{"formula": "C on O's site with added H near the interface of amorphous Al2O3 on bixbyite In2O3(001)", "case": "2.5 Å into the bixbyite In2O3 from interface 1", "xc": "r2SCAN", "remark": "one site in one model; one charge is only metastable; the passivant doesn't stay bonded at the defect; includes a wider rearrangement of the stack; an unsure charge correction; its depth differs with its charge; the same calculation in HSE06 missed its lab check", "+7/+5 transition level above the VBM of bixbyite In2O3 [eV]": 2.08, "+7/+3 transition level above the VBM of bixbyite In2O3 [eV]": 1.68}